Relaxed structures from a DFT study of an SnS-type monolayer of PbGeSe2 (Ge and Se above, Pb and Se below)

They can include metastable forms, forms that only their symmetry keeps from distorting, and reference structures, such as a clean host or a free molecule. Many lattices were held, and may come from another functional.

A free-standing sheet (1 Ge, 1 Pb and 2 Se atoms), loosely relaxed in r2SCAN+rVV10 with the lattice free:
4
Lattice="4.5159 0 0 0 4.0797 0 0 0 17" pbc="T T F"
Pb 2.589 2.04 7.072
Se 0.103 0 7.307
Ge 0.479 0 9.807
Se 2.166 2.04 9.813

A free-standing sheet (1 Ge, 1 Pb and 2 Se atoms), relaxed in r2SCAN+rVV10 with the lattice free:
4
Lattice="4.4945 0 0 0 4.0877 0 0 0 17" pbc="T T F"
Pb 2.557 2.044 7.134
Se 0.111 0 7.358
Ge 0.478 0 9.859
Se 2.166 2.044 9.879

A free-standing sheet (1 Ge, 1 Pb and 2 Se atoms), relaxed in r2SCAN+rVV10:
4
Lattice="4.4945 0 0 0 4.0877 0 0 0 17" pbc="T T F"
Pb 2.452 2.044 7.177
Se 0.204 0 7.319
Ge 0.204 0 9.798
Se 2.452 2.044 9.912

A free-standing sheet (1 Ge, 1 Pb and 2 Se atoms), relaxed in r2SCAN+rVV10:
4
Lattice="4.4945 0 0 0 4.0877 0 0 0 17" pbc="T T F"
Pb 2.557 2.044 7.127
Se 0.111 0 7.352
Ge 0.478 0 9.854
Se 2.165 2.044 9.872

A free-standing sheet (1 Ge, 1 Pb and 2 Se atoms), relaxed in r2SCAN+rVV10:
4
Lattice="4.4945 0 0 0 4.0877 0 0 0 17" pbc="T T F"
Se 1.028 0 6.842
Pb 2.796 2.044 7.698
Ge 0.111 0 9.256
Se 1.377 2.044 10.204

A free-standing sheet (1 Ge, 1 Pb and 2 Se atoms), relaxed in r2SCAN+rVV10 with the lattice free:
4
Lattice="4.2199 0 0 0 4.2199 0 0 0 17" pbc="T T F"
Pb 2.302 2.11 7.147
Se 0.192 0 7.333
Ge 0.192 0 9.823
Se 2.302 2.11 9.903

A free-standing sheet (1 Ge, 1 Pb and 2 Se atoms), relaxed in r2SCAN+rVV10 with the lattice free:
4
Lattice="4.2655 0.0309 0 0.0309 4.2655 0 0 0 17" pbc="T T F"
Pb 2.375 2.182 7.139
Se 0.178 4.22 7.335
Ge 0.369 0.177 9.837
Se 2.18 1.988 9.894

A free-standing sheet (1 Ge, 1 Pb and 2 Se atoms), relaxed in r2SCAN+rVV10:
4
Lattice="4.4945 0 0 0 4.0877 0 0 0 17" pbc="T T F"
Pb 2.452 2.076 7.159
Se 0.204 4.041 7.333
Ge 0.204 0.234 9.819
Se 2.452 1.825 9.895

A free-standing sheet (1 Ge, 1 Pb and 2 Se atoms), relaxed in r2SCAN+rVV10 while held at one point of the path of reversal:
4
Lattice="4.4945 0 0 0 4.0877 0 0 0 17" pbc="T T F"
Pb 2.342 2.044 7.148
Se 0.184 0 7.334
Ge 0.417 0 9.826
Se 2.369 2.044 9.897

A free-standing sheet (1 Ge, 1 Pb and 2 Se atoms), relaxed in r2SCAN+rVV10 while held at one point of the path of reversal:
4
Lattice="4.4945 0 0 0 4.0877 0 0 0 17" pbc="T T F"
Pb 2.419 2.022 7.146
Se 0.176 0.033 7.319
Ge 0.365 3.921 9.811
Se 2.35 2.199 9.891

A free-standing sheet (1 Ge, 1 Pb and 2 Se atoms), relaxed in r2SCAN+rVV10:
4
Lattice="4.4945 0 0 0 4.0877 0 0 0 17" pbc="T T F"
Pb 2.345 2.044 7.127
Se 0.297 0 7.352
Ge 4.426 0 9.854
Se 2.738 2.044 9.872

A free-standing sheet (1 Ge, 1 Pb and 2 Se atoms), relaxed in r2SCAN with the lattice free:
4
Lattice="4.5638 0 0 0 4.0904 0 0 0 17" pbc="T T F"
Pb 2.626 2.045 7.078
Se 0.101 0 7.303
Ge 0.493 0 9.803
Se 2.174 2.045 9.816

A free-standing sheet (1 Ge, 1 Pb and 2 Se atoms), relaxed in r2SCAN:
4
Lattice="4.5638 0 0 0 4.0904 0 0 0 17" pbc="T T F"
Pb 2.489 2.045 7.188
Se 0.207 0 7.316
Ge 0.207 0 9.792
Se 2.489 2.045 9.916

A free-standing sheet (1 Ge, 1 Pb and 2 Se atoms), relaxed in r2SCAN:
4
Lattice="4.5638 0 0 0 4.0904 0 0 0 17" pbc="T T F"
Pb 2.626 2.045 7.131
Se 0.1 0 7.357
Ge 0.493 0 9.856
Se 2.174 2.045 9.868

A free-standing sheet (1 Ge, 1 Pb and 2 Se atoms), relaxed in r2SCAN:
4
Lattice="4.5638 0 0 0 4.0904 0 0 0 17" pbc="T T F"
Se 1.06 0 6.846
Pb 2.825 2.045 7.712
Ge 0.124 0 9.24
Se 1.385 2.045 10.201

A free-standing sheet (1 Ge, 1 Pb and 2 Se atoms), relaxed in r2SCAN with the lattice free:
4
Lattice="4.2395 0 0 0 4.2395 0 0 0 17" pbc="T T F"
Pb 2.312 2.12 7.154
Se 0.193 0 7.33
Ge 0.193 0 9.82
Se 2.312 2.12 9.908

A free-standing sheet (1 Ge, 1 Pb and 2 Se atoms), relaxed in r2SCAN with the lattice free:
4
Lattice="4.2913 0.0343 0 0.0343 4.2913 0 0 0 17" pbc="T T F"
Pb 2.4 2.206 7.145
Se 0.181 4.245 7.333
Ge 0.376 0.182 9.836
Se 2.184 1.99 9.897

A free-standing sheet (1 Ge, 1 Pb and 2 Se atoms), relaxed in r2SCAN:
4
Lattice="4.5638 0 0 0 4.0904 0 0 0 17" pbc="T T F"
Pb 2.489 2.087 7.172
Se 0.207 4.046 7.329
Ge 0.207 0.242 9.811
Se 2.489 1.806 9.9

A free-standing sheet (1 Ge, 1 Pb and 2 Se atoms), relaxed in r2SCAN while held at one point of the path of reversal:
4
Lattice="4.5638 0 0 0 4.0904 0 0 0 17" pbc="T T F"
Pb 2.27 2.045 7.132
Se 0.2 0 7.351
Ge 0.494 0 9.843
Se 2.43 2.045 9.885

A free-standing sheet (1 Ge, 1 Pb and 2 Se atoms), relaxed in r2SCAN while held at one point of the path of reversal:
4
Lattice="4.5638 0 0 0 4.0904 0 0 0 17" pbc="T T F"
Pb 2.373 2.021 7.149
Se 0.197 0.026 7.321
Ge 0.418 3.928 9.814
Se 2.406 2.206 9.893

A free-standing sheet (1 Ge, 1 Pb and 2 Se atoms), relaxed in r2SCAN:
4
Lattice="4.5638 0 0 0 4.0904 0 0 0 17" pbc="T T F"
Pb 2.351 2.045 7.131
Se 0.313 0 7.356
Ge 4.488 0 9.856
Se 2.806 2.045 9.868

A free-standing sheet (1 Ge, 1 Pb and 2 Se atoms), relaxed in PBEsol with the lattice free:
4
Lattice="4.338 0 0 0 4.116 0 0 0 17" pbc="T T F"
Pb 2.412 2.058 7.126
Se 0.14 0 7.238
Ge 0.43 0 9.755
Se 2.145 2.058 9.881

A free-standing sheet (1 Ge, 1 Pb and 2 Se atoms), relaxed in PBEsol:
4
Lattice="4.338 0 0 0 4.116 0 0 0 17" pbc="T T F"
Pb 2.366 2.058 7.148
Se 0.197 0 7.222
Ge 0.197 0 9.722
Se 2.366 2.058 9.892

A free-standing sheet (1 Ge, 1 Pb and 2 Se atoms), relaxed in PBEsol:
4
Lattice="4.338 0 0 0 4.116 0 0 0 17" pbc="T T F"
Pb 2.412 2.058 7.122
Se 0.14 0 7.234
Ge 0.43 0 9.751
Se 2.145 2.058 9.877

A free-standing sheet (1 Ge, 1 Pb and 2 Se atoms), relaxed in PBEsol:
4
Lattice="4.338 0 0 0 4.116 0 0 0 17" pbc="T T F"
Se 0.958 0 6.837
Pb 2.719 2.058 7.668
Ge 0.083 0 9.293
Se 1.367 2.058 10.202

A free-standing sheet (1 Ge, 1 Pb and 2 Se atoms), relaxed in PBEsol with the lattice free:
4
Lattice="4.1832 0 0 0 4.1832 0 0 0 17" pbc="T T F"
Pb 2.282 2.092 7.136
Se 0.19 0 7.225
Ge 0.19 0 9.731
Se 2.282 2.092 9.892

A free-standing sheet (1 Ge, 1 Pb and 2 Se atoms), relaxed in PBEsol with the lattice free:
4
Lattice="4.2172 0.0274 0 0.0274 4.2172 0 0 0 17" pbc="T T F"
Pb 2.335 2.144 7.127
Se 0.184 4.183 7.228
Ge 0.343 0.152 9.744
Se 2.178 1.987 9.885

A free-standing sheet (1 Ge, 1 Pb and 2 Se atoms), relaxed in PBEsol:
4
Lattice="4.338 0 0 0 4.116 0 0 0 17" pbc="T T F"
Pb 2.366 2.079 7.135
Se 0.197 4.076 7.228
Ge 0.197 0.202 9.737
Se 2.366 1.875 9.884

A free-standing sheet (1 Ge, 1 Pb and 2 Se atoms), relaxed in PBEsol while held at one point of the path of reversal:
4
Lattice="4.338 0 0 0 4.116 0 0 0 17" pbc="T T F"
Pb 2.374 2.058 7.133
Se 0.163 0 7.228
Ge 0.36 0 9.738
Se 2.231 2.058 9.885

A free-standing sheet (1 Ge, 1 Pb and 2 Se atoms), relaxed in PBEsol while held at one point of the path of reversal:
4
Lattice="4.338 0 0 0 4.116 0 0 0 17" pbc="T T F"
Pb 2.381 2.05 7.136
Se 0.161 0.018 7.231
Ge 0.356 4.029 9.743
Se 2.229 2.136 9.889

A free-standing sheet (1 Ge, 1 Pb and 2 Se atoms), relaxed in PBEsol:
4
Lattice="4.338 0 0 0 4.116 0 0 0 17" pbc="T T F"
Pb 2.321 2.058 7.122
Se 0.255 0 7.234
Ge 4.303 0 9.751
Se 2.587 2.058 9.878

A free-standing sheet (1 Ge, 1 Pb and 2 Se atoms), relaxed in LDA with the lattice free:
4
Lattice="4.2826 0 0 0 4.0818 0 0 0 17" pbc="T T F"
Pb 2.376 2.041 7.12
Se 0.136 0 7.258
Ge 0.417 0 9.758
Se 2.131 2.041 9.864

A free-standing sheet (1 Ge, 1 Pb and 2 Se atoms), relaxed in LDA:
4
Lattice="4.2826 0 0 0 4.0818 0 0 0 17" pbc="T T F"
Pb 2.336 2.041 7.152
Se 0.195 0 7.253
Ge 0.195 0 9.739
Se 2.336 2.041 9.886

A free-standing sheet (1 Ge, 1 Pb and 2 Se atoms), relaxed in LDA:
4
Lattice="4.2826 0 0 0 4.0818 0 0 0 17" pbc="T T F"
Pb 2.377 2.041 7.127
Se 0.136 0 7.266
Ge 0.417 0 9.766
Se 2.131 2.041 9.872

A free-standing sheet (1 Ge, 1 Pb and 2 Se atoms), relaxed in LDA:
4
Lattice="4.2826 0 0 0 4.0818 0 0 0 17" pbc="T T F"
Se 0.938 0 6.853
Pb 2.699 2.041 7.661
Ge 0.065 0 9.302
Se 1.36 2.041 10.185

A free-standing sheet (1 Ge, 1 Pb and 2 Se atoms), relaxed in LDA with the lattice free:
4
Lattice="4.1445 0 0 0 4.1445 0 0 0 17" pbc="T T F"
Pb 2.261 2.072 7.14
Se 0.188 0 7.257
Ge 0.188 0 9.748
Se 2.261 2.072 9.885

A free-standing sheet (1 Ge, 1 Pb and 2 Se atoms), relaxed in LDA with the lattice free:
4
Lattice="4.1737 0.0242 0 0.0242 4.1737 0 0 0 17" pbc="T T F"
Pb 2.307 2.118 7.132
Se 0.177 4.138 7.26
Ge 0.334 0.146 9.759
Se 2.163 1.974 9.879

A free-standing sheet (1 Ge, 1 Pb and 2 Se atoms), relaxed in LDA:
4
Lattice="4.2826 0 0 0 4.0818 0 0 0 17" pbc="T T F"
Pb 2.336 2.06 7.138
Se 0.195 4.038 7.261
Ge 0.195 0.193 9.754
Se 2.336 1.872 9.878

A free-standing sheet (1 Ge, 1 Pb and 2 Se atoms), relaxed in LDA while held at one point of the path of reversal:
4
Lattice="4.2826 0 0 0 4.0818 0 0 0 17" pbc="T T F"
Pb 2.351 2.039 7.142
Se 0.159 0.008 7.264
Ge 0.352 4.05 9.759
Se 2.199 2.066 9.884

A free-standing sheet (1 Ge, 1 Pb and 2 Se atoms), relaxed in LDA:
4
Lattice="4.2826 0 0 0 4.0818 0 0 0 17" pbc="T T F"
Pb 2.296 2.041 7.128
Se 0.253 0 7.265
Ge 4.254 0 9.765
Se 2.541 2.041 9.872

A free-standing sheet (4 Ge, 4 Pb and 8 Se atoms), loosely relaxed in r2SCAN+rVV10:
16
Lattice="8.9889 0 0 0 8.1754 0 0 0 17" pbc="T T F"
Pb 2.382 2.121 7.15
Pb 6.876 6.209 7.15
Pb 6.782 2.121 7.15
Pb 2.288 6.208 7.15
Se 0.087 0.054 7.292
Se 4.579 0.105 7.293
Se 4.581 4.142 7.294
Se 0.085 4.192 7.294
Ge 0.089 0.358 9.808
Ge 0.086 3.893 9.81
Ge 4.583 4.447 9.81
Ge 4.58 7.981 9.809
Se 2.002 2.127 9.904
Se 7.16 2.124 9.904
Se 2.666 6.212 9.904
Se 6.497 6.215 9.904

A free-standing sheet (4 Ge, 4 Pb and 8 Se atoms), loosely relaxed in r2SCAN+rVV10:
16
Lattice="8.9889 0 0 0 8.1754 0 0 0 17" pbc="T T F"
Pb 2.57 1.871 7.12
Pb 7.065 5.959 7.12
Pb 7.055 1.814 7.166
Pb 2.561 5.902 7.165
Se 0.229 3.792 7.292
Se 4.724 7.879 7.294
Se 4.67 3.891 7.361
Se 0.176 7.979 7.361
Ge 4.685 0.023 9.81
Ge 0.19 4.11 9.809
Se 2.587 1.573 9.873
Se 6.569 1.807 9.919
Ge 5.126 3.92 9.87
Se 7.082 5.66 9.873
Se 2.074 5.894 9.918
Ge 0.631 8.007 9.871
